First-principles data

Calculations on the (V_{O} + H_{i}) complex in bixbyite In2O3 [#206] (net spin 1 μB at charge +2 and 0 μB at charge +1, in a metastable form at charge +1) with r2SCAN (remark: one charge is never the lowest (negative U); the pair isn't bound at some charges) yield a mass-weighted displacement ΔQ between the charge states (+2/+1) of 2.42 amu^½ Å and a largest displacement of an atom between the charge states (+2/+1) of 0.12 Å.
Calculations on 1T-RhTe2 (r2SCAN structure) with HSE06 + Boltzmann transport with a constant relaxation time (remark: the same calculation in r2SCAN missed its lab check on Hall coefficients for a constant mean free path; without dispersion, so weakly bound layers or chains may lie too far apart) yield an ordinary weak-field Hall coefficient at 295 K (negative if electron-like) (field along a) of 0.248 ×10⁻¹⁰ m³/C, an ordinary weak-field Hall coefficient at 295 K (negative if electron-like) (field along c) of 2.28 ×10⁻¹⁰ m³/C and an ordinary weak-field Hall coefficient at 295 K (negative if electron-like) (averaged over directions) of 0.925 ×10⁻¹⁰ m³/C.